{"formula": "MnNi2", "sg": "I4_1/amd, tetragonal", "xc": "r2SCAN", "magnetisation μ0M [T]": 1.65, "spin polarization at EF [%]": -35}